First-principles data

LaCo₂Zn₅ (No. 71), (010) slab, 7.2 Å film; LDA (remark: doubtful); average DOS within approximately ±0.2 eV of the Fermi level 0.609 states/eV per atom